DFT results

With r²SCAN, we obtain for Y3Pd2Al4 (space group C2/m) a position of the reflectivity dip of 410 nm and a dip reflectivity R_dip of 40 %.